Simulation summary

monoclinic Pb$_2$Ge$_2$Se$_3$Te$_3$ (Cm, #8) by r2SCAN → N(E) within ~0.4 eV of E$_F$ 0.458 states/eV per atom
monoclinic Al$_2$Ga$_4$P$_3$As$_3$ (Cm, #8) by rSCAN (remark: doubtful: it includes the strain energy of another functional's geometry) → heat of formation -0.5 eV per atom
monoclinic Hf$_3$C$_2$N(100) surface (C2/m, #12), 13.7 Å thick film by PBEsol → mean NN distance 2.239 Å, extent of the slab's atomic coordinates along the surface normal 11.49 Å, shortest interatomic distance d$_{min}$ 2.171 Å
tetragonal Fe$_2$Co$_6$PdPtNi$_6$ (I$\bar{4}$2m, #121) by EAM (force field) → atomic volume 11 Å^3/atom